First-principles data

Be-substituted wurtzite ZnO (1 Be replacing Zn, 16 formula units), vanishing stress tensor; r2SCAN+rVV10 (remark: not checked against measurements; the wurtzite cell's phonons weren't tested); energy relative to the rock-salt phase: -210.6 meV per formula unit